Simulation summary

compound	case	method	remark	segregation energy for the energetically preferred site, interstitial solute in bulk CoSi2 as reference (negative = stable segregation) [eV]
interstitial B at the coincidence interface of Si-terminated CoSi2(111) with Ta-terminated WC-type TaN(0001)	one solute atom per 0.86 nm², matched at 7:12 surface cells, rotated by 10.9°, TaN strained by -2.2% and -2.2%	RPBE	not checked against measurements; an idealized interface, with no sites tried inside the TaN	-2.43